r2SCAN gives tetragonal FeRh₅Pd₂ (I4/mmm) a reflectance at 450 nm of 75 %, a reflectance at 550 nm of 76 %, a reflectance at 633 nm of 78 % and a reflectance at 650 nm of 78 %.
r2SCAN predicts that ScPd5Al2 (I4/mmm) has a reflectance at 450 nm of 57 %, a reflectance at 550 nm of 53 %, a reflectance at 633 nm of 49 % and a reflectance at 650 nm of 48 %.